When Bi2CeO4Te (space group P4/mmm) is calculated with r2SCAN+U, the reflectance (450 nm) is 38 %, the reflectance (550 nm) is 32 %, the reflectance (633 nm) is 33 % and the reflectance (650 nm) is 33 %.

When AgCSc2Y (space group P4/mmm) is calculated with r2SCAN, the volume is 20.0 Å³ per atom.